Simulation summary

Within vdW-DF3-opt2, Hf2NbC3 in P-3m1 is found to have an electronic density of states near the Fermi level (within about 0.2 eV) of 0.270 states/eV per atom.

A (110) slab of tetragonal Ti-W compound TiW4 in I4/m, no. 87 (10.0 Å thick film) was studied in r2SCAN, where its surface energy equals 4.00 J/m².

Within PET-OMat-S (machine-learned potential), a (100) slab of orthorhombic CsO2Cl in Cmcm, no. 63 (12.9 Å thick film) is found to have a surface energy of 0.16 J/m².

Within WC, a neutral Pd-on-Zn antisite (next to 4 Pd and 4 Zn) in TiPdZn2 in F-43m (32-atom cell) is found to have an electronic density of states near the Fermi level (within about 0.4 eV) of 0.564 states/eV per atom.

Within HSE06, the (010) surface of CaLa2HfO6 in P21/c (6.0 Å film) is found to have a theoretical minimum direct band gap of 4.456 eV.

An As dopant on a Si site (AsSi) (site 7 of 7) in monoclinic GeSi13 in Cm, no. 8 (1 in every 65 substituted) was studied in vdW-DF2 (remark: doubtful: it includes the strain energy of another functional's geometry), where its substitutional energy equals 0.94 eV.

Within r2SCAN, a (10-10) slab of trigonal magnesium cadmium selenide (MgCd2Se3) in P-3m1, no. 164 (10.3 Å thick film) is found to have an ionization energy of 5.17 eV.

Within mTASK, a Mg dopant on a Ga site (MgGa) (site 1 of 4) in orthorhombic Ga6P2As3Sb in Pmm2, no. 25 (1 in every 12 substituted) is found to have a theoretical largest Eg near the Fermi energy of 0.760 eV and a theoretical highest occupied to lowest unoccupied eigenvalue gap of 0.000 eV.

Within HSE06+BSE, rhombohedral LuScC3N6 in R3, no. 146 (remark: doubtful) is found to have a ground-state direct-exciton binding energy of 0.763 eV, an E_opt (first bright exciton) of 3.838 eV and a n_BSE(589 nm) of 2.219.

Within r2SCAN, a B dopant on a Si site (BSi) in trigonal Hf2ZrSiC4 in P3m1, no. 156 (1 in every 4 substituted) is found to have a lattice parameter a of 3.603 Å, a lattice parameter c of 10.48 Å, an average distance from the impurity site to its closest neighbour of 1.562 Å and a ΔV/V (per-atom volumes) of 1.739 %.

Within MS0, Cl substituting for I in NaH4O2I in P-1 (1 in 6) (remark: doubtful: it includes the strain energy of another functional's geometry) is found to have a substitutional energy of -0.68 eV.

Within HSE06, a (11-20) slab of rhombohedral gadolinium copper oxide (GdCuO2) in R-3m, no. 166 (3.6 Å thick film) is found to have an ionization energy of 5.26 eV.